formula & system & theory & remark & specific resistance added to the clean boundary's [fΩ m²] & specific resistance [fΩ m²] & mean electron reflection probability [%] & Landauer conductance per area [×10¹⁵ S/m²] \\
\hline
Mn_Al substitution at the Σ3 (112)[1-10] STGB in CsCl-type RuAl & 1.15 solute atoms per nm² & PBEsol + Landauer transport & the same calculation in r2SCAN missed its lab check on pure metals' clean boundaries; what a magnetic solute adds depends strongly on the functional; the functionals differ on the solute's moment; may not be converged & 0.117 & 0.739 & 50.2 & 0.6797 \\